DFT results

At the r²SCAN level, ScZrAgIn (F$\bar{4}$3m, #216) shows a density of states at the Fermi level of 0.44 per eV per atom.

According to r²SCAN, Y6CuSe5 (C2/m) has a density of states at the Fermi level of 0.31 per eV per atom.

At the r²SCAN level, La$_6$MgCu (I4/mmm, #139) shows a density of states at the Fermi level of 1.01 per eV per atom.

At the r²SCAN level, NdB$_4$ (P4/mbm, #127) shows a density of states at the Fermi level of 0.091 per eV per atom.

At the r²SCAN level, Mg$_2$CuAl$_3$ (P6$_3$/mmc, #194) shows a density of states at the Fermi level of 0.34 per eV per atom.

According to r²SCAN, Sr$_4$MgIn$_2$ (R$\bar{3}$m, #166) has a density of states at the Fermi level of 0.81 per eV per atom.

According to r²SCAN, CrZnAl$_2$ (I4/mmm, #139) has a density of states at the Fermi level of 0.38 per eV per atom.

At the r²SCAN level, La3AgAl3 (C2/m) shows a density of states at the Fermi level of 0.63 per eV per atom.

According to r²SCAN, Ga$_{12}$Al$_6$Sn (R$\bar{3}$m, #166) has a density of states at the Fermi level of 0.33 per eV per atom.

At the r²SCAN level, Na3Ag2IrO6 (C2/m) shows a density of states at the Fermi level of 0.27 per eV per atom.

According to r²SCAN, YScP$_2$ (P4/mmm, #123) has a density of states at the Fermi level of 0.089 per eV per atom.

At the r²SCAN level, La3Ta2N6 (I4/mmm) shows a density of states at the Fermi level of 0.16 per eV per atom.

At the r²SCAN level, Ti$_8$AlGe$_2$ (C2/m, #12) shows a density of states at the Fermi level of 0.59 per eV per atom.

At the r²SCAN level, Li$_3$Cu$_2$Ge$_2$ (R$\bar{3}$m, #166) shows a density of states at the Fermi level of 0.23 per eV per atom.

According to r²SCAN, Y$_4$GaSbN (Cmcm, #63) has a density of states at the Fermi level of 0.57 per eV per atom.

At the r²SCAN level, BaMg$_2$Ag$_2$ (I4/mmm, #139) shows a density of states at the Fermi level of 0.44 per eV per atom.